## a single Zn adatom on Ru(0001)
RPBE results
remark: the same calculation in r2SCAN+rVV10 missed its lab check on barriers
lowest-barrier direction's hop activation energy: 0.074 eV

## isolated Rh adatom on Hf(0001)
PBEsol results
remark: the same calculation in r2SCAN+rVV10 missed its lab check on barriers
lowest-barrier direction's hop activation energy: 0.370 eV

## a single S adatom on bare WC(0001), ending in W
RPBE results
remark: the same calculation in r2SCAN+rVV10 missed its lab check on barriers
lowest-barrier direction's hop activation energy: 0.768 eV

## isolated Al adatom on Al(111) with 0.25 ML of Cu substituted into the surface layer
RPBE results
remark: not checked against measurements; the added element's arrangement is assumed
lowest-barrier direction's hop activation energy: 0.546 eV
E_a for exchange with a surface atom: 0.349 eV